DFT results

α-cristobalite SiO$_{2}$(101) with 4.9 NH$_{2}$/nm², reaction N-H* + Sn(NMe2)4 → N-Sn(NMe2)3* + HNMe2 (first ligand exchange), periodic surface cell, 1.63 nm² by ωB97M-V//r²SCAN+rVV10 (remark: not checked against measurements; the surface is metastable, as it has a lower form) → adsorption energy prior to reaction, negative for binding -0.91 eV, reaction energy ΔE, separated reactants → separated products -0.73 eV, reaction energy ΔE, separated reactants → separated products, at the most favorable site found -0.84 eV, energy of reaction from isolated reactants to adsorbed products, before any product desorbs -0.82 eV, desorption energy of the gaseous product 0.09 eV
bare Si(100), with buckled dimers (p(2×2)), reaction ZrCl4 → ZrCl3* + Cl* (dissociative adsorption), slab area 1.18 nm² per cell by RPBE//r²SCAN+rVV10 (remark: not checked against measurements) → adsorption energy prior to reaction (negative values indicate binding) -0.46 eV, energy of reaction from isolated reactants to product -0.67 eV, reaction energy (from the separated reactants to the product, at the best site found) -1.00 eV
Ge(001)-(2×1) with all other surface sites capped by H, reaction B2H6(g) → BH3* + BH3(g) (dissociative adsorption; one BH3 stays on the Ge atom) at the two atoms of one dimer (bare Ge and bare Si), periodic surface cell, 2.56 nm² by r²SCAN+rVV10 (remark: not checked against measurements) → adsorption energy prior to reaction, negative for binding -0.30 eV, reaction energy ΔE, separated reactants → separated products 0.23 eV